Relaxed structures from a DFT study of SiC (F-43m); in tension along [211]

They can include metastable forms, forms that only their symmetry keeps from distorting, and reference structures, such as a clean host or a free molecule. Many lattices were held, and may come from another functional.

The crystal (SiC), relaxed in r2SCAN with its tensile strain held at 12.5% and its other strains free:
{"group": "Cm", "cell": {"a": 5.412, "b": 3.039, "c": 3.152, "beta": 118.95}, "sites": [["C", "2a", 0.2484, 0.5, 0.2498], ["Si", "2a", 0.0016, 0, 0.0002]]}

The crystal (SiC), relaxed in r2SCAN with its tensile strain held at 15% and its other strains free:
{"group": "Cm", "cell": {"a": 5.417, "b": 3.038, "c": 3.182, "beta": 117.86}, "sites": [["C", "2a", 0.2467, 0.5, 0.246], ["Si", "2a", 0.0033, 0, 0.004]]}

The crystal (SiC), relaxed in r2SCAN with its tensile strain held at 20% and its other strains free:
{"group": "Cm", "cell": {"a": 5.412, "b": 3.039, "c": 3.266, "beta": 116.0}, "sites": [["C", "2a", 0.2407, 0.5, 0.2301], ["Si", "2a", 0.0093, 0, 0.0199]]}

The crystal (SiC), relaxed in r2SCAN with its tensile strain held at 18.75% and its other strains free:
{"group": "Cm", "cell": {"a": 5.416, "b": 3.038, "c": 3.239, "beta": 116.39}, "sites": [["C", "2a", 0.2428, 0.5, 0.2359], ["Si", "2a", 0.0072, 0, 0.0141]]}

The crystal (SiC), relaxed in r2SCAN with its tensile strain held at 17.5% and its other strains free:
{"group": "Cm", "cell": {"a": 5.417, "b": 3.038, "c": 3.219, "beta": 116.86}, "sites": [["C", "2a", 0.2442, 0.5, 0.2396], ["Si", "2a", 0.0058, 0, 0.0104]]}

The crystal (SiC), relaxed in PBEsol with its tensile strain held at 10% and its other strains free:
{"group": "Cm", "cell": {"a": 5.405, "b": 3.04, "c": 3.127, "beta": 120.02}, "sites": [["C", "2a", 0.2496, 0.5, 0.2531], ["Si", "2a", 0.0004, 0, 0.9969]]}

The crystal (SiC), relaxed in PBEsol with its tensile strain held at 12.5% and its other strains free:
{"group": "Cm", "cell": {"a": 5.416, "b": 3.035, "c": 3.146, "beta": 118.81}, "sites": [["C", "2a", 0.2488, 0.5, 0.2519], ["Si", "2a", 0.0012, 0, 0.9981]]}

The crystal (SiC), relaxed in PBEsol with its tensile strain held at 15% and its other strains free:
{"group": "Cm", "cell": {"a": 5.423, "b": 3.033, "c": 3.171, "beta": 117.66}, "sites": [["C", "2a", 0.2474, 0.5, 0.2489], ["Si", "2a", 0.0026, 0, 0.0011]]}

The crystal (SiC), relaxed in PBEsol with its tensile strain held at 20% and its other strains free:
{"group": "Cm", "cell": {"a": 5.425, "b": 3.035, "c": 3.242, "beta": 115.62}, "sites": [["C", "2a", 0.2425, 0.5, 0.2369], ["Si", "2a", 0.0075, 0, 0.0131]]}

The crystal (SiC), relaxed in PBEsol with its tensile strain held at 17.5% and its other strains free:
{"group": "Cm", "cell": {"a": 5.425, "b": 3.033, "c": 3.204, "beta": 116.6}, "sites": [["C", "2a", 0.2452, 0.5, 0.2438], ["Si", "2a", 0.0048, 0, 0.0062]]}

The crystal (SiC), relaxed in RPBE with its tensile strain held at 10% and its other strains free:
{"group": "Cm", "cell": {"a": 5.453, "b": 3.073, "c": 3.164, "beta": 120.15}, "sites": [["C", "2a", 0.2494, 0.5, 0.2517], ["Si", "2a", 0.0006, 0, 0.9983]]}

The crystal (SiC), relaxed in RPBE with its tensile strain held at 12.5% and its other strains free:
{"group": "Cm", "cell": {"a": 5.464, "b": 3.07, "c": 3.185, "beta": 118.96}, "sites": [["C", "2a", 0.2484, 0.5, 0.2499], ["Si", "2a", 0.0016, 0, 0.0001]]}

The crystal (SiC), relaxed in RPBE with its tensile strain held at 15% and its other strains free:
{"group": "Cm", "cell": {"a": 5.469, "b": 3.068, "c": 3.215, "beta": 117.87}, "sites": [["C", "2a", 0.2467, 0.5, 0.246], ["Si", "2a", 0.0033, 0, 0.004]]}

The crystal (SiC), relaxed in RPBE with its tensile strain held at 20% and its other strains free:
{"group": "Cm", "cell": {"a": 5.461, "b": 3.071, "c": 3.304, "beta": 116.05}, "sites": [["C", "2a", 0.2406, 0.5, 0.2299], ["Si", "2a", 0.0094, 0, 0.0201]]}

The crystal (SiC), relaxed in RPBE with its tensile strain held at 18.75% and its other strains free:
{"group": "Cm", "cell": {"a": 5.467, "b": 3.069, "c": 3.275, "beta": 116.42}, "sites": [["C", "2a", 0.2427, 0.5, 0.2358], ["Si", "2a", 0.0073, 0, 0.0142]]}

The crystal (SiC), relaxed in RPBE with its tensile strain held at 17.5% and its other strains free:
{"group": "Cm", "cell": {"a": 5.467, "b": 3.069, "c": 3.254, "beta": 116.89}, "sites": [["C", "2a", 0.2441, 0.5, 0.2396], ["Si", "2a", 0.0059, 0, 0.0104]]}

The crystal (SiC), relaxed in RPBE with its tensile strain held at 16.61% and its other strains free:
{"group": "Cm", "cell": {"a": 5.47, "b": 3.069, "c": 3.239, "beta": 117.22}, "sites": [["C", "2a", 0.2453, 0.5, 0.2425], ["Si", "2a", 0.0047, 0, 0.0075]]}
